DFT results

According to r²SCAN, amorphous Zr57Al27Y16 oxynitride with 10% N (remark: a learned potential made the glass) has a total dielectric constant (electronic + ionic) of 20.5.